Compound	Space group	System	Functional	Remark	Result	observed
CoPtSi	F-43m	-	r2SCAN	-	density of states within about 0.4 eV of the Fermi level 0.518 states/eV per atom	-
monoclinic InGaSSe	C2/m, monoclinic	-	r2SCAN+rVV10	-	calculated widest gap near the Fermi level 1.370 eV; calculated gap between filled and empty levels 1.370 eV	-
triclinic YSc<sub>6</sub>Se<sub>7</sub>S	P1, triclinic	close pair	AM05	-	density of states within about 0.4 eV of the Fermi level 0.455 states/eV per atom	-
RbCuF3	I4/mcm	(100) surface, 11.8 Å film	r2SCAN+SOC	-	work function 6.04 eV	-
trigonal actinium oxide (Ac<sub>2</sub>O<sub>3</sub>)	P-3m1, trigonal	neutral actinium monovacancy (V<sub>Ac</sub>), 30-atom cell, Ac-rich	PBEsol	-	defect formation energy 11.99 eV	-
rhombohedral Ga<sub>7</sub>P<sub>6</sub>As	R3m, rhombohedral	-	HSE06	-	calculated widest gap near the Fermi level 2.042 eV; calculated gap between filled and empty levels 2.042 eV	-
triclinic In<sub>7</sub>As<sub>2</sub>Sb<sub>5</sub>	P1, triclinic	cadmium on the indium site (Cd<sub>In</sub>) (site 1 of 7), 1 in 14	r2SCAN	-	lattice constant a 4.491 Å; lattice constant b 10.21 Å; lattice constant c 11.17 Å; mean distance from the doped site to its 4 nearest neighbours 2.793 Å; change in volume per atom -0.573 %	-
Sc4CuC2Sb	P-6m2	Pb substituting for Sb, 1 in 4	r2SCAN	-	lattice constant a 3.399 Å; lattice constant c 13.60 Å; change in volume per atom 0.767 %	-
hexagonal tin(II) bromide (SnBr<sub>2</sub>)	P6<sub>3</sub>/m, hexagonal	neutral tin-on-bromine antisite defect (Sn<sub>Br</sub>) (2-fold site), 36-atom cell, Sn-rich	rVV10	-	defect formation energy 1.77 eV	-
tetragonal PdCuSn	I4/mmm, tetragonal	-	r2SCAN	-	density of states within about 0.2 eV of the Fermi level 0.347 states/eV per atom	-
In2Sn5	Immm	(100) surface, 5.0 Å film	PBEsol	doubtful: the cell's symmetry or starting geometry may have kept it from a lower structure	distance between the film's outermost nuclei 3.259 Å	-
V4AlB5	Amm2	-	TM	-	density of states within about 0.4 eV of the Fermi level 0.446 states/eV per atom	-
hexagonal Li<sub>2</sub>NbVSe<sub>4</sub>	P-6m2, hexagonal	sodium on the lithium site (Na<sub>Li</sub>), 1 in 8	MACE-MPA-0 (machine-learned potential)	-	substitution energy 0.33 eV	-
tetragonal Cs<sub>2</sub>SrMgBi<sub>2</sub>	P-4m2, tetragonal	neutral strontium-on-cesium antisite defect (Sr<sub>Cs</sub>), 24-atom cell, from the pure elements	LDA	doubtful: it includes the strain energy of another functional's geometry	defect formation energy 0.68 eV	-
Y2NiPdSi	Cm	-	HSE03	-	calculated band gap 0.00 eV	-
monoclinic Co<sub>6</sub>NiSi<sub>7</sub>	C2/m, monoclinic	neutral cobalt monovacancy (V<sub>Co</sub>) (site 2 of 3), 28-atom cell, from the pure elements	r2SCAN	doubtful: it includes the strain energy of another functional's geometry	defect formation energy 0.72 eV	-
A15 V3Sn	Pm-3n	Pt substituting for Sn, 1 in 8	PBEsol+DMFT	-	largest lasting moment of a d shell in the paramagnet 0.378 μB; largest instantaneous moment of a d shell 1.963 μB	-
trigonal Au<sub>3</sub>Cu<sub>5</sub>Sn<sub>8</sub>	P-3m1, trigonal	neutral tin monovacancy (V<sub>Sn</sub>) (site 4 of 4), 48-atom cell, from the pure elements	r2SCAN	-	defect formation energy 1.16 eV	-
SrCaSn	P31m	neutral Sn vacancy (next to 6 Ca and 3 Sr), 27-atom cell, from the pure elements	AM05	doubtful: it includes the strain energy of another functional's geometry	defect formation energy 3.57 eV	-
InGaAsSb	P2221	(110) surface, 4.3 Å film	HSE12+SOC	-	calculated band gap 1.99 eV	-
tetragonal Sc<sub>5</sub>Al<sub>3</sub>N<sub>8</sub>	P4mm, tetragonal	neutral scandium monovacancy (V<sub>Sc</sub>) (site 3 of 4), 32-atom cell, from the pure elements	optB88-vdW	doubtful: it includes the strain energy of another functional's geometry	defect formation energy 8.98 eV	-
Zn2TiO4	P4322	Fe substituting for Zn (4-fold site), 1 in 8	TASK	-	net spin moment of the cell 4 μB; largest spin moment on one atom 3.731 μB	-
rhombohedral Al<sub>4</sub>PAsSb<sub>2</sub>	R3m, rhombohedral	zinc on the aluminum site (Zn<sub>Al</sub>) (next to 1 As and 3 P), 1 in 16	r2SCAN	-	lattice constant a 4.131 Å; lattice constant c 41.13 Å; mean distance from the doped site to its 4 nearest neighbours 2.483 Å; change in volume per atom -0.477 %	-
cubic magnesium peroxide	-	lithium on the magnesium site (Li<sub>Mg</sub>), 1 in 16	MACE-MPA-0 (machine-learned potential)	-	substitution energy 2.68 eV	-
cubic KTO (KTaO<sub>3</sub>)	Pm-3m, cubic	chlorine on the oxygen site (Cl<sub>O</sub>), 1 in 24	HSE06	-	calculated widest gap near the Fermi level 3.456 eV; calculated gap between filled and empty levels 0.000 eV	undoped KTaO3 (Pm-3m): band gap 3.4 eV
tetragonal MoCoPt<sub>14</sub>	P4/mmm, tetragonal	neutral platinum monovacancy (V<sub>Pt</sub>) (site 3 of 5), 32-atom cell	r2SCAN+rVV10	-	density of states within about 0.4 eV of the Fermi level 1.110 states/eV per atom; spin polarisation near the Fermi level -3.99 %; largest spin moment on one atom 2.327 μB	-
Hf4SSe5Te2	P3m1	-	r2SCAN+D3(BJ)	-	lattice constant a 3.778 Å; lattice constant c 25.30 Å	-
LuHOSe	P21/m	(100) surface, 15.2 Å film	N12-SX	-	calculated band gap 3.15 eV	-
WTi3O8	Pmm2	-	r2SCAN	-	density of states within about 0.4 eV of the Fermi level 0.351 states/eV per atom; spin polarisation near the Fermi level 38.06 %; largest spin moment on one atom 0.536 μB	-
rhombohedral Hf<sub>2</sub>Ti<sub>2</sub>VN<sub>5</sub>	R-3m, rhombohedral	neutral hafnium-on-vanadium antisite defect (Hf<sub>V</sub>), 40-atom cell	rVV10	-	density of states within about 0.4 eV of the Fermi level 0.443 states/eV per atom	-
tetragonal Hf<sub>5</sub>N<sub>4</sub>(101) surface	I4/m, tetragonal	11.5 Å film	mTASK	-	density of states within about 0.2 eV of the Fermi level 0.335 states/eV per atom	-
tetragonal SrCa<sub>5</sub>Zn<sub>4</sub>	P4/mmm, tetragonal	-	r2SCAN	-	energy of formation -0.17 eV/atom	-